Compound & System & Functional & Remark & Change in the valence band offset (H-MoTe2's edge minus the polar layer's) [eV] & Change in the conduction band offset (H-MoTe2's edge minus the polar layer's) [eV] & Change in the mean electrostatic potential at H-MoTe2's atoms relative to the polar layer's [V] \\
\hline
monolayer H-MoTe₂ on a polar CuBiP₂S₆ monolayer & √3×√3 on 1×1 cells, rotated by 30°, the polar layer strained to fit, as the polar layer's dipole switches from away from H-MoTe2 to toward it & HSE06 on r2SCAN+rVV10 geometries & not checked against measurements & -0.321 & -0.323 & 0.358 \\